First-principles data

| formula | space group | method | remark | E_mix (ref. TiMo₂ReS₈ and TiW₂ReS₈, both Pmm2) [meV atom⁻¹] |
|---|---|---|---|---|
| TiMoWReS8 | Pmm2 | DFT (PBE) | doubtful: it includes the strain energy of another functional's geometry | 2.800 |